Simulation summary

Compound & Symmetry & Case & Functional & Remark & Result \\
\hline
rhombohedral KNbO$_3$ & #160 & - & r2SCAN50 & - & calculated largest energy gap near the Fermi level 6.861 eV; calculated highest occupied to lowest unoccupied eigenvalue gap 6.861 eV \\
CdHgZn$_3$Te$_5$ & #1 & neutral Zn vacancy (V$_{\mathrm{Zn}}$) (site 1 of 3), cell size N$_{atoms}$ = 30 & HSE06 hybrid DFT & doubtful: the run may have ended in a false, metastable or unconverged electronic or spin state & calculated largest energy gap near the Fermi level 1.395 eV; calculated highest occupied to lowest unoccupied eigenvalue gap 0.000 eV \\
MgCd$_2$ZnSe$_4$ & #6 & - & HSEsol & - & calculated largest energy gap near the Fermi level 1.972 eV; calculated highest occupied to lowest unoccupied eigenvalue gap 1.972 eV \\
MgMoN$_2$ & #194 & substitutional Te on the Mo site (Te$_{\mathrm{Mo}}$), 1 out of 8 & HSE06 hybrid DFT & - & calculated largest energy gap near the Fermi level 0.465 eV; calculated highest occupied to lowest unoccupied eigenvalue gap 0.465 eV \\
In$_2$AlPAs$_2$ & #156 & neutral P vacancy (V$_{\mathrm{P}}$) (next to 3 Al and 1 In), cell size N$_{atoms}$ = 48 & PBE0 & doubtful & calculated largest energy gap near the Fermi level 0.275 eV; calculated highest occupied to lowest unoccupied eigenvalue gap 0.000 eV; net spin magnetic moment per cell 0.500 μB; largest single-site spin moment (m$_{max}$) 0.052 μB \\
KGeVCl$_6$ & #149 & - & vdW-DF-C09 & - & calculated largest energy gap near the Fermi level 1.327 eV; calculated highest occupied to lowest unoccupied eigenvalue gap 0.200 eV \\
CaLa$_2$SnO$_6$ & #148 & substitutional Ta on the Sn site (Ta$_{\mathrm{Sn}}$), 1 out of 4 & DFT-LDA & - & calculated largest energy gap near the Fermi level 3.458 eV; calculated highest occupied to lowest unoccupied eigenvalue gap 0.294 eV \\
CsAlCl$_4$ & #62 & substitutional S on the Cl site (S$_{\mathrm{Cl}}$) (site 1 of 3), 1 out of 32 & DFT (PBEsol) & - & calculated largest energy gap near the Fermi level 3.241 eV; calculated highest occupied to lowest unoccupied eigenvalue gap 0.849 eV \\